First-principles data

compound  symmetry  theory  result  expt.
Li₂CaMgF₆  I4₁/acd  r²SCAN  ρ_calc 2.82 g/cc; cohesive energy 4.86 eV/atom  -
RaCeN₂  P4/nmm  r²SCAN  ρ_calc 7.56 g/cc; cohesive energy 4.93 eV/atom  -
BiSbBr₆  R3  optB86b-vdW  ρ_calc 4.90 g/cc; E_hull (compound itself excluded from the hull) 0 meV per atom  -
Li₂PtPb  F4̄3m  r2SCAN+rVV10  ρ_calc 10.41 g/cc; E_hull (compound itself excluded from the hull) -41 meV per atom; cohesive energy 3.61 eV/atom; Fermi-level density of states 0.32 per eV per atom  -
MgScAlO₄  P2/m  r2SCAN+rVV10  ρ_calc 3.57 g/cc; E_hull (compound itself excluded from the hull) 39 meV per atom; cohesive energy 6.47 eV/atom  -
LaB₂C₂  P4/mbm  r2SCAN+rVV10  ρ_calc 5.31 g/cc; E_hull (compound itself excluded from the hull) -111 meV per atom; cohesive energy 6.99 eV/atom; Fermi-level density of states 0.18 per eV per atom  -
NaBS₂  R3̄c  r²SCAN  ρ_calc 1.99 g/cc; cohesive energy 4.20 eV/atom  -
RaSeS  P4/mmm  r2SCAN+rVV10  ρ_calc 5.83 g/cc; E_hull (compound itself excluded from the hull) 71 meV per atom; cohesive energy 4.00 eV/atom  -
Cs₃BeF₅  I4/mcm  r²SCAN  ρ_calc 4.53 g/cc; E_hull (compound itself excluded from the hull) -1 meV per atom; cohesive energy 4.35 eV/atom  -
Na₂ZnO₂  Ibam  r²SCAN  ρ_calc 3.64 g/cc; E_hull (compound itself excluded from the hull) 30 meV per atom; cohesive energy 3.37 eV/atom  -
LaIr₃Si₂  P6/mmm  r2SCAN+rVV10  ρ_calc 12.82 g/cc; cohesive energy 7.11 eV/atom; Fermi-level density of states 0.30 per eV per atom  -
Hf₃In₆Sn₃B₄  P3̄m1  r²SCAN  ρ_calc 8.64 g/cc; E_hull (compound itself excluded from the hull) 52 meV per atom; cohesive energy 4.66 eV/atom; Fermi-level density of states 0.29 per eV per atom  -
LaRuSi  P4/nmm  GGA-PBE  ρ_calc 6.85 g/cc; cohesive energy 5.97 eV/atom; Fermi-level density of states 0.76 per eV per atom  -
rutile-type CrO₂  -  r2SCAN+U  ρ_calc 4.90 g/cc; E_hull (compound itself excluded from the hull) -38 meV per atom; Fermi-level density of states 0.14 per eV per atom  density 4.89 g/cm³ (rutile, X-ray density)
melilite-type Ba₂ZnGe₂O₇  -  r²SCAN  ρ_calc 5.09 g/cc; E_hull (compound itself excluded from the hull) -22 meV per atom; cohesive energy 5.15 eV/atom  -
YAl2  Fd-3m  r²SCAN  ρ_calc 3.92 g/cc; E_hull (compound itself excluded from the hull) -93 meV per atom; cohesive energy 4.36 eV/atom; Fermi-level density of states 0.58 per eV per atom  density 3.933 g/cm³ (X-ray density)
TlAlF₄  C2/c  r2SCAN+rVV10  ρ_calc 6.40 g/cc; E_hull (compound itself excluded from the hull) -29 meV per atom; cohesive energy 4.90 eV/atom  TlAlF4 (phase not stated): density 6.1 g/cm³
ThNiSi  I4₁md  r2SCAN+rVV10  ρ_calc 9.17 g/cc; E_hull (compound itself excluded from the hull) -31 meV per atom; cohesive energy 6.19 eV/atom  -
Sr₃CaTiO₆  R3̄c  r²SCAN  ρ_calc 4.73 g/cc; E_hull (compound itself excluded from the hull) 26 meV per atom; cohesive energy 5.88 eV/atom  -
ThRhP  P-6m2  r²SCAN  ρ_calc 10.27 g/cc; E_hull (compound itself excluded from the hull) 7 meV per atom; cohesive energy 6.37 eV/atom; Fermi-level density of states 0.31 per eV per atom  -
ScNi₄Zn₂  P4₂/mnm  r²SCAN  ρ_calc 7.48 g/cc; cohesive energy 3.89 eV/atom; Fermi-level density of states 0.712 per eV per atom  -
Hf₄CS  Pnma  r²SCAN  ρ_calc 11.77 g/cc; E_hull (compound itself excluded from the hull) 104 meV per atom; cohesive energy 6.89 eV/atom; Fermi-level density of states 0.59 per eV per atom  -
CsPd₂Si₂  I4/mmm  r2SCAN+rVV10  ρ_calc 5.41 g/cc; E_hull (compound itself excluded from the hull) 159 meV per atom; cohesive energy 4.19 eV/atom; Fermi-level density of states 0.43 per eV per atom  -
Mg₂FeH₆  Fm3̄m  r²SCAN  ρ_calc 2.85 g/cc; E_hull (compound itself excluded from the hull) -132 meV per atom; cohesive energy 2.78 eV/atom  density 2.74 g/cm³